Simulation summary

## PtCuSe4 (P2/m)
r²SCAN results
absorptive part ε2 of the interband dielectric function averaged from 800 to 2500 nm: 19

## Al2ZrSi (I4/mmm)
r²SCAN results
absorptive part ε2 of the interband dielectric function averaged from 800 to 2500 nm: 26

## CaSc5Bi6 (C2/m)
r²SCAN+rVV10 results
absorptive part ε2 of the interband dielectric function averaged from 800 to 2500 nm: 15

## Ag2AsS3 (Imm2)
r²SCAN results
absorptive part ε2 of the interband dielectric function averaged from 800 to 2500 nm: 3.9

## ZrPd12In3 (P4/mmm)
r²SCAN results
absorptive part ε2 of the interband dielectric function averaged from 800 to 2500 nm: 34

## Hf3Cu2In3 (P-62m)
r²SCAN results
absorptive part ε2 of the interband dielectric function averaged from 800 to 2500 nm: 33

## Mg4IrPtGe2 (P-6m2)
r²SCAN results
absorptive part ε2 of the interband dielectric function averaged from 800 to 2500 nm: 17

## TiTa2AlC2 (P63/mmc)
r²SCAN results
absorptive part ε2 of the interband dielectric function averaged from 800 to 2500 nm: 21

## La3Ni8Ga (R3m)
r²SCAN results
absorptive part ε2 of the interband dielectric function averaged from 800 to 2500 nm: 40

## AgHf4Si4 (C2/m)
r²SCAN results
absorptive part ε2 of the interband dielectric function averaged from 800 to 2500 nm: 29

## Co4Fe3Ti (Pmmm)
r²SCAN results
absorptive part ε2 of the interband dielectric function averaged from 800 to 2500 nm: 31

## RhTa4Si (P4/mcc)
r²SCAN results
absorptive part ε2 of the interband dielectric function averaged from 800 to 2500 nm: 44

## Al4PdYGe2 (R-3m)
r²SCAN results
absorptive part ε2 of the interband dielectric function averaged from 800 to 2500 nm: 17

## Sc3As2P (P-3m1)
r²SCAN results
absorptive part ε2 of the interband dielectric function averaged from 800 to 2500 nm: 8.0

## CuZr6P2 (P-62m)
r²SCAN results
absorptive part ε2 of the interband dielectric function averaged from 800 to 2500 nm: 30

## PdLaP (P63/mmc)
r²SCAN results
absorptive part ε2 of the interband dielectric function averaged from 800 to 2500 nm: 4.2

## La3AsNS (P21/m)
r²SCAN+rVV10 results
absorptive part ε2 of the interband dielectric function averaged from 800 to 2500 nm: 5.9

## HfNb2Ru5B2 (Cmmm)
r²SCAN results
absorptive part ε2 of the interband dielectric function averaged from 800 to 2500 nm: 14

## InSc2Ge2 (P4/mbm)
r²SCAN results
absorptive part ε2 of the interband dielectric function averaged from 800 to 2500 nm: 31

## Au2Ba2P (C2/m)
r²SCAN+rVV10 results
absorptive part ε2 of the interband dielectric function averaged from 800 to 2500 nm: 9.7

## Al2In4Ba3 (C2/m)
r²SCAN results
absorptive part ε2 of the interband dielectric function averaged from 800 to 2500 nm: 20

## Rh4MnSc3 (P4/mmm)
r²SCAN results
absorptive part ε2 of the interband dielectric function averaged from 800 to 2500 nm: 48

## HfGeTe (P4/nmm)
r²SCAN+rVV10 results
absorptive part ε2 of the interband dielectric function averaged from 800 to 2500 nm: 12

## SnAgPd4 (C2/m)
r²SCAN results
absorptive part ε2 of the interband dielectric function averaged from 800 to 2500 nm: 29

## ordered YIn0.5Ga1.5 (Fmmm)
r²SCAN results
absorptive part ε2 of the interband dielectric function averaged from 800 to 2500 nm: 11

## PrRhIn (P-62m)
r²SCAN results
absorptive part ε2 of the interband dielectric function averaged from 800 to 2500 nm: 42

## Rb6HgO2 (P-31m)
r²SCAN+rVV10 results
absorptive part ε2 of the interband dielectric function averaged from 800 to 2500 nm: 5.8

## V10Si6B (P-31m)
r²SCAN results
absorptive part ε2 of the interband dielectric function averaged from 800 to 2500 nm: 45

## SnCu2La (P63/mmc)
r²SCAN results
absorptive part ε2 of the interband dielectric function averaged from 800 to 2500 nm: 21

## Zr3Ni2PtZn3 (P-62m)
r²SCAN results
absorptive part ε2 of the interband dielectric function averaged from 800 to 2500 nm: 34

## SnIn2Pd3Y3 (Amm2)
r²SCAN results
absorptive part ε2 of the interband dielectric function averaged from 800 to 2500 nm: 23

## molybdenum monophosphide (I41md)
r²SCAN results
absorptive part ε2 of the interband dielectric function averaged from 800 to 2500 nm: 22